Simulation summary

Task: estimate the DD-RSH-CAM result for C5H5FIN (P21/m, monoclinic) (at 1.5 GPa).
Answer: theoretical smallest direct gap 4.365 eV

Q: What does RS-DDH give for ZnSe (P63mc) (started as P63mc (form 1))?
A: The theoretical smallest direct gap is 2.465 eV.
Experiment gives ZnSe (F-43m) a band gap of 2.7 eV (p-type).

Q: What does DFT (LDA) give for ZrMo2O8 (P-3m1)?
A: The theoretical smallest direct gap is 3.081 eV.

Task: estimate the DD-PBE0 result for KCN (Cc) (at 1 GPa).
Answer: theoretical smallest direct gap 9.846 eV and median energy of the optical transitions 15.25 eV

Task: estimate the DFT-HSE06 result for In4BNP4 (R3m, rhombohedral) (-2.4% uniaxial strain along [0001]).
Answer: theoretical smallest direct gap 0.343 eV

Q: What does HSE06+D3 give for LiYBr4 (P2/m) (+2% uniaxial strain along [010], other dimensions held)?
A: The theoretical smallest direct gap is 4.382 eV, the energy relative to the unstrained cell is 1.507 meV/atom and the uniaxial stress, positive in tension is 0.823 GPa.

Task: estimate the DD-PBE0 result for CaGeTe2 (Fd-3m).
Answer: theoretical smallest direct gap 2.104 eV and median energy of the optical transitions 3.530 eV

Task: estimate the mBEEF result for ordered KAlSe1.5S0.5 (Pm, monoclinic).
Answer: theoretical smallest direct gap 3.785 eV

Task: estimate the DFT-HSE06 result for C14H14PtO16 (P-1, triclinic).
Answer: theoretical smallest direct gap 2.982 eV

Task: estimate the DFT-HSE06 result for ZnB2GeO6 (R-3, rhombohedral).
Answer: theoretical smallest direct gap 6.188 eV

Q: What does PBEsol0 give for CuOI (Pna21)?
A: The theoretical smallest direct gap is 1.082 eV.

Q: What does DFT-HSE06 give for wurtzite cadmium monosulfide?
A: The theoretical smallest direct gap is 2.197 eV and the hole mass (harmonic mean over directions) is 0.406 m_e.
When it is measured, the band gap is 2.4 eV (bulk) and the hole mass is 0.8 m_e (300 K).

Q: What does PBE0 give for HgCd2BeMg2Te6 (Pm, monoclinic)?
A: The theoretical smallest direct gap is 2.572 eV.

Task: estimate the evGW0@r²SCAN result for Zn2MgCl6 (C2/m, monoclinic).
Answer: theoretical smallest direct gap 7.483 eV

Task: estimate the SCAN+rVV10 result for C6H10Cl4N4Sn (P-1, triclinic) (at 1.5 GPa).
Answer: theoretical smallest direct gap 1.750 eV

Task: estimate the HSE03 result for Li5HCl4 (I4/mmm, tetragonal) (+1% uniaxial strain along [110]).
Answer: theoretical smallest direct gap 5.599 eV

Task: estimate the DFT (LDA) result for ScMgNO (Pbcm, orthorhombic) (at 1.5 GPa).
Answer: theoretical smallest direct gap 1.427 eV

Q: What does HSE06+D3(BJ) give for C14H16Ag2N6O8 (P-1, triclinic) (at 4 GPa)?
A: The theoretical smallest direct gap is 4.060 eV.

Task: estimate the HSE06+D3(BJ) result for C10H5ClO3 (P-1) (at 2 GPa).
Answer: theoretical smallest direct gap 3.867 eV

Q: What does BLYP give for Ca3PBrCl2 (P4/mmm, tetragonal)?
A: The theoretical smallest direct gap is 1.810 eV.

Task: estimate the DFT-HSE06 result for C4H10Cl2N10Zn (C2/c, monoclinic).
Answer: theoretical smallest direct gap 5.743 eV

Q: What does DFT-PBEsol give for ordered In0.125Ga0.125Al0.75Sb (Cm, monoclinic)?
A: The theoretical smallest direct gap is 0.547 eV.

Q: What does DFT-HSE06 give for SrB2PtO6 (R-3, rhombohedral)?
A: The theoretical smallest direct gap is 4.269 eV and the hole mass (harmonic mean over directions) is 2.173 m_e.

Task: estimate the HSE06+D3(BJ) result for COTe (R3m, rhombohedral).
Answer: theoretical smallest direct gap 3.906 eV, shear modulus (Hill average) 4.67 GPa, Young's modulus (Hill average) 11.52 GPa, elastic constant C11 11.29 GPa, elastic constant C12 3.72 GPa and elastic constant C13 1.62 GPa

Q: What does GW (G₀W₀@HSE06) give for PtSn2HfS8 (P3m1, trigonal) (+1.2% biaxial strain in the (0001) plane)?
A: The theoretical smallest direct gap is 2.356 eV and the median energy of the optical transitions is 5.595 eV.

Q: What does HSE06+D3(BJ) give for ZrSe3 (zirconium triselenide) (Cmcm, orthorhombic) (-1% biaxial strain in the (010) plane)?
A: The theoretical smallest direct gap is 1.240 eV.

Task: estimate the PBEsol+D3(BJ) result for C10H6Cl2N2S2 (P-1, triclinic).
Answer: theoretical smallest direct gap 2.598 eV

Task: estimate the HSE06+D3 result for Mg2Ga2S5 (P-3m1) (+2% biaxial strain in the (0001) plane, other dimensions held).
Answer: theoretical smallest direct gap 2.202 eV, energy relative to the unstrained cell 7.303 meV/atom and mean in-plane stress, positive in tension 2.925 GPa

Task: estimate the DFT-r2SCAN result for In2Ga2PSb3 (P-4m2) (on the lattice of In2Al2PSb3) (remark: doubtful: the gap is so narrow that the bands may be crossed or inverted).
Answer: theoretical smallest direct gap 0.038 eV

Q: What does MVS give for Bi3SbTe6 (R-3m)?
A: The theoretical smallest direct gap is 0.971 eV.

Q: What does HISS give for COS (carbonyl sulphide) (R3m, rhombohedral) (at 2 GPa)?
A: The theoretical smallest direct gap is 6.571 eV.

Task: estimate the PBEsol+D3(BJ) result for CdCu2SiTe4 (Ama2, orthorhombic) (+4.5% shear strain between [100] and [010]).
Answer: theoretical smallest direct gap 0.347 eV